DFT results

Formula  Space group  System  Theory  Remark  Substitution energy [eV]
Ti2InN  P63/mmc  H substituting for N, 1 in 8  DFT-PBEsol  -  3.91
CaZn₁₁  I4₁/amd  point defect Cd_Zn (site 1 of 3), 1 of 22 replaced  DFT (LDA)  doubtful: it includes the strain energy of another functional's geometry  0.07
Sc₃MnAl₃Si₂  P31m  point defect Sn_Si, 1 of 6 replaced  optB88-vdW  not the ground state; doubtful: it includes the strain energy of another functional's geometry  0.90
fluorite-type PtSn2  Fm-3m  Pd substituting for Sn, 1 in 16  DFT-PBEsol  doubtful  0.21
wurtzite MgSe  P63mc  Sb substituting for Mg, 1 in 24  AM05  doubtful: it includes the strain energy of another functional's geometry  3.83
TiCu₂Al  Fm3̄m  point defect Hf_Ti, 1 of 8 replaced  hybrid DFT (HSE06)  -  -0.06
wurtz-stannite Ag₂CdSiS₄  -  point defect W_Cd, 1 of 4 replaced  hybrid DFT (HSE06)  -  4.22
BaFeO₃  Pm3̄m  point defect Y_Ba, 1 of 7 replaced  hybrid DFT (HSE06)  doubtful: it includes the strain energy of another functional's geometry  -3.28